DFT results

According to r²SCAN-D4//ωB97X-D3(BJ), the gas-phase ion-pair formation e⁻ + Nb(NtBu)H → NbH⁻ + NtBu⁺ (rearranged) + e⁻ (remark: not checked against measurements; a ground state's spin is unsure) has a 0 K thermochemical limit for the reaction of 10.62 eV.
According to PW6B95-D3(BJ)//ωB97X-D3(BJ), the gas-phase oxidative addition Ru(cod)(CO)2 + H2 → RuH2(cod)(CO)2 (cod: 1,5-cyclooctadiene) (remark: the same calculation in ωB97M-V missed its lab check on activation energies) has a TS enthalpy at 298 K relative to separated reactants (singlet pathway, step 2 of 2) of -42.0 kJ/mol.
According to rev-vdW-DF2, the reaction Ta(CH3CH(CH2)CH3)F4* → TaF4* + CH3CH(CH2)CH3* on Al-terminated Al3Ta(110) (remark: the barrier may be too low, as DFT didn't follow the whole path) has a length of the breaking Ta-C bond in the transition state of 3.17 Å, an imaginary frequency of the transition state (magnitude, rigid slab) of 38 cm-1, a net adsorbate charge at the transition state from Bader analysis of -2.03 e and a ΔZPE‡ (forward) of -0.02 eV.
According to HSE06 ΔSCF on r²SCAN geometries, an O atom (neighbours In at 2.16 Å (which has 5 O), In at 2.27 Å (5 O), In at 2.29 Å (6 O), In at 2.38 Å (6 O); 2.02 Å from the defect) at an O vacancy (charge +2; the missing O was bonded to 3 In and 1 Ga; nearest metals In at 2.0 Å, In at 2.4 Å, In at 2.7 Å, Ga at 2.9 Å and In at 3.2 Å) in a-InGaZnO (In:Ga:Zn = 4:2:3) (remark: not checked against measurements; a learned potential made the glass; without the cell's charged background, about 0.2 eV higher per unit of positive charge) has an O 1s core-level binding energy shift relative to the O average in the defect-free film of 0.08 eV.
According to RPBE//r²SCAN+rVV10, the etch reaction LaCl3(s) + 2 PMe3(g) → LaCl3(PMe3)2(g) of solid LaCl$_3$ [P63/m] (remark: only r2SCAN+rVV10 has a lab check's verdict) has a total reaction energy per atom removed of 0.10 eV.
According to DD-PBE0, a-InGaZnO$_4$ containing one V_O (sample #8 (168 atoms), Fermi level at the CBM, relative to ½O$_2$) (remark: a learned potential made the glass; not checked against measurements; corrected for the glass's own relaxation) has an E$_f$ at the most stable site (q = +2) of 2.99 eV.
According to ωB97M-V/SMD//B3LYP-D4, the aqueous cleavage of the Si-O bond of SiF3-OAs(OH)2 (a cluster model of arsenic-doped oxide) by water (helped by H3PO4) (with 3 extra explicit water molecules and 1 M etchant, via an associative route) (remark: this method missed its lab check; the change with temperature is unreliable) has a Gibbs free energy barrier at 80 °C (largest rise from the reactants or any preceding minimum) of 52.9 kJ/mol, a per-bond log10 TST rate (rate in s⁻¹) for 1 M etchant at T = 80 °C of 5.0, a Gibbs free energy barrier at 160 °C (largest rise from the reactants or any preceding minimum) of 71.9 kJ/mol and a per-bond log10 TST rate (rate in s⁻¹) for 1 M etchant at T = 160 °C of 4.3.
According to rev-vdW-DF2, H$_2$ on Ru(10$\bar{1}$5) in the presence of preadsorbed EtCp (2.4 ligands/nm²) (surface cell area 1.69 nm²) (remark: it may split as it lands) has a net atoms-in-molecules (AIM) charge of the adsorbate of -0.08 e, a ΔΦ (after minus before adsorption) of -0.03 eV and a harmonic ν$_{max}$ of the adsorbate of 2241 cm-1.